SiO2/Si(111), O atom (bonded to 2 Si at 1.63 to 1.66 Å with an angle of 140°; 3.9 Å from the defect's centre; 0.8 Å into the amorphous SiO2 from the interface) at a Si dangling bond (backed by three Si, a centre of the Pb family) (charge 0; spin moment 1 μB; 0.9 Å into the Si from the interface) in a stack | PBEsol ΔSCF on HSE06 geometries (remark: atoms' shifts narrowly missed their lab check; one small model of the interface; the mean of any spin-split line) | change in the same atom's O 1s binding energy on introducing the defect -0.03 eV
a-InGaZnO4 model prepared by cooling at 3 K/ps, O atom (neighbours Ga at 1.90 Å (which has 4 O), Zn at 1.95 Å (4 O), In at 2.18 Å (5 O), In at 2.36 Å (6 O); 2.63 Å from the defect) at an O vacancy (charge 0; the missing O was bonded to 1 In, 1 Ga and 2 Zn; nearest metals Ga at 1.5 Å, Zn at 1.5 Å, In at 2.2 Å, Zn at 2.5 Å and Zn at 3.6 Å) | r2SCAN ΔSCF (remark: not checked against measurements; a learned potential made the glass) | O 1s core-level binding energy shift relative to the O average in the defect-free film 0.40 eV
c-In2O3, O-site N (N_O), charge -1, atom: O with 4 In at 2.14 to 2.30 Å, 2.9 Å from the defect | r2SCAN ΔSCF (remark: such values missed their lab check) | O 1s core-level binding energy shift from the defect-free crystal -0.65 eV | O 1s initial-state CLS vs. defect-free bulk -0.63 eV | core-hole screening component of the oxygen 1s XPS chemical shift vs. the defect-free crystal -0.02 eV
Mo(110)–amorphous Al2O3–Mo(110) junction with O added at an areal density of 6.2 nm⁻², O atom (bonded to 3 Al at 1.77 to 2.07 Å; 1.7 Å from the defect's centre; 3.1 Å into the amorphous Al2O3 from the electrode's outer plane) at an O vacancy (3.9 Å into the amorphous Al2O3 from the electrode's outer plane) in a stack | PBEsol ΔSCF on r2SCAN geometries (remark: atoms' shifts narrowly missed their lab check; one small model of the interface; the stack has a lower, rebuilt form; includes a wider rearrangement of the stack) | change in the same atom's O 1s binding energy on introducing the defect 1.16 eV | initial-state component of the O 1s CLS vs. the same atom in the defect-free cell 0.78 eV | ΔE_B^final(O 1s), screening term only, vs. the same atom without the defect 0.38 eV
a-In–Ga–Zn–O with cation ratio In:Ga:Zn = 3:2:1, O atom (neighbours Ga at 1.81 Å (which has 4 O), In at 2.10 Å (5 O), In at 2.18 Å (5 O), In at 2.61 Å (6 O)), pristine, quenched model 1 | r2SCAN ΔSCF (remark: not checked against measurements; a learned potential made the glass) | O 1s core-level binding energy shift relative to the O average in the defect-free film 0.15 eV
a-In–Ga–Zn–O with cation ratio In:Ga:Zn = 10:1:1, O atom (neighbours Ga at 1.86 Å (which has 4 O), In at 2.05 Å (5 O), In at 2.28 Å (6 O), In at 2.57 Å (6 O); 2.08 Å from the defect) at an O vacancy (charge +2; the missing O was bonded to 2 In and 1 Ga; nearest metals In at 2.0 Å, In at 2.2 Å, Ga at 2.3 Å, In at 3.6 Å and Zn at 3.8 Å) | HSE06 ΔSCF on r2SCAN geometries (remark: not checked against measurements; a learned potential made the glass; includes a lasting rearrangement of the glass; without the cell's charged background, about 0.2 eV higher per unit of positive charge) | O 1s core-level binding energy shift relative to the O average in the defect-free film 0.62 eV
4H-SiC/SiO2 heterostructure formed on the polar faces, O atom (bonded to 1 C at 1.45 Å and 1 Si at 1.68 Å with an angle of 120°; 4.1 Å from the defect's centre; 0.5 Å into the amorphous SiO2 from the interface at the C face (000-1) of 4H-SiC) at an O vacancy (charge -1; spin moment 1 μB; 1.7 Å into the amorphous SiO2 from the interface at the C face (000-1) of 4H-SiC) in a stack | HSE06 ΔSCF (remark: atoms' shifts narrowly missed their lab check; one small model of the interface; the mean of any spin-split line) | change in the same atom's O 1s binding energy on introducing the defect -0.29 eV
α-quartz SiO2, Si-site As paired with Si-site B (As_Si–B_Si), charge 0, atom: O with 1 As at 1.64 Å and 1 B at 1.71 Å, 1.6 Å from the defect | HSE06 ΔSCF on r2SCAN geometries (remark: such values missed their lab check) | O 1s core-level binding energy shift from the defect-free crystal -0.24 eV
amorphous HfO2 and amorphous SiO2 between TiN(001) electrodes with 1.7 more O per nm², O atom (bonded to 2 Hf at 1.97 Å with an angle of 157°; 3.2 Å from the defect's centre; 4.5 Å into the amorphous HfO2 from the electrode's outer plane) at Al on Hf's site (2.4 Å into the amorphous HfO2 from the electrode's outer plane) in a stack | r2SCAN ΔSCF (remark: atoms' shifts narrowly missed their lab check; one small model of the interface; includes a wider rearrangement of the stack) | change in the same atom's O 1s binding energy on introducing the defect -0.56 eV
a-In–Ga–Zn–O with cation ratio In:Ga:Zn = 5:1:6, O atom (neighbours In at 2.06 Å (which has 6 O), In at 2.07 Å (5 O), Zn at 2.25 Å (5 O), In at 2.27 Å (6 O)), pristine, quenched model 1 | HSE06 ΔSCF on r2SCAN geometries (remark: not checked against measurements; a learned potential made the glass) | O 1s core-level binding energy shift relative to the O average in the defect-free film -0.46 eV
amorphous Ga2O3, O atom (neighbours Ga at 1.84 Å (which has 5 O), Ga at 1.85 Å (3 O), Ga at 1.90 Å (5 O); 2.99 Å from the defect) at interstitial H (charge -1; as H on metal; nearest metals Ga at 1.5 Å, Ga at 2.7 Å, Ga at 2.9 Å, Ga at 3.1 Å and Ga at 3.4 Å) | HSE06 ΔSCF on r2SCAN geometries (remark: not checked against measurements; a learned potential made the glass; usually not the lowest form at this charge; without the cell's charged background, about 0.2 eV higher per unit of positive charge) | O 1s core-level binding energy shift relative to the O average in the defect-free film -0.04 eV
a-HfO2-coated a-InGaZnO4, O atom (bonded to 1 H at 0.97 Å, 1 Zn at 2.03 Å and 2 In at 2.12 to 2.33 Å; bonded to the added H; 5.4 Å into the amorphous InGaZnO4 from the interface) at Al on Ga's site with added H (charge +1; 6.1 Å into the amorphous InGaZnO4 from the interface) in a stack | r2SCAN ΔSCF on HSE06 geometries (remark: atoms' shifts narrowly missed their lab check; one small model of the interface) | change in the same atom's O 1s binding energy on introducing the defect 2.62 eV
bare W(110), O atom (in CH3O2S; bonded to S, and to W of the surface; one of 2 alike) of reacted MeSO3H (split into CH3O2S (on W) and OH (on W)), coverage 0.88 per nm² | r2SCAN ΔSCF on r2SCAN+rVV10 geometries (remark: not checked against measurements; other products may be lower) | core-level O 1s binding-energy shift (relative to O bonded to S in gaseous MeSO3H, after adding the adsorbate-free surface's work function) -2.20 eV | initial-state part of the O 1s shift (relative to O bonded to S in gaseous MeSO3H, after adding the adsorbate-free surface's work function) 1.35 eV | final-state (screening) part of the O 1s shift (relative to O bonded to S in gaseous MeSO3H, after adding the adsorbate-free surface's work function) -3.55 eV
Hf0.5Zr0.5O2 (orthorhombic, (100) orientation) on Al2O3 (amorphous), O atom (bonded to 2 Zr at 2.02 to 2.12 Å and 1 Hf at 2.12 Å; 2.1 Å into the orthorhombic Hf0.5Zr0.5O2 from the interface) in a stack | HSE06 ΔSCF (remark: atoms' shifts narrowly missed their lab check; one small model of the interface; the alloy is an ordered stand-in) | ΔBE(O 1s) vs. the o-Hf0.5Zr0.5O2 interior mean -0.34 eV
amorphous In-Ga-Zn oxide (In:Ga:Zn = 4:2:3), O atom (neighbours Ga at 1.82 Å (which has 4 O), Ga at 1.96 Å (5 O), In at 2.09 Å (5 O)), defect-free, quenched sample 5 | r2SCAN ΔSCF (remark: not checked against measurements; a learned potential made the glass) | O 1s core-level binding energy shift relative to the O average in the defect-free film 0.22 eV
amorphous In-Ga-Zn oxide (In:Ga:Zn = 4:1:1), O atom (neighbours Zn at 2.04 Å (which has 4 O), In at 2.09 Å (5 O), Ga at 2.11 Å (5 O), In at 2.16 Å (6 O); 2.79 Å from the defect) at interstitial H (charge -1; as H on metal; nearest metals In at 1.9 Å, In at 2.1 Å, In at 2.9 Å, In at 3.0 Å and Zn at 3.4 Å) | HSE06 ΔSCF on r2SCAN geometries (remark: not checked against measurements; a learned potential made the glass; usually not the lowest form at this charge; without the cell's charged background, about 0.2 eV higher per unit of positive charge) | O 1s core-level binding energy shift relative to the O average in the defect-free film -0.24 eV